First-principles data

MgLaPtGe$_{2}$ (I-4m2) | WC | theoretical E$_{g}$ 0.00 eV
Li$_{2}$BaTiO$_{4}$ (I-42m), -0.75% uniaxial strain along [001] | PET-OMAD-S (machine-learned potential) | elastic strain energy 0.180 meV per atom | applied uniaxial stress (σ > 0 for tension) -0.600 GPa
Y$_{2}$PtAu (P4/mmm) | SCAN | volume 21.6 Å³/atom
ordered Mg$_{0.375}$Hg$_{0.125}$Zn$_{0.5}$Te (P3m1) | PBE0-1/3 | theoretical E$_{g}$^dir 2.643 eV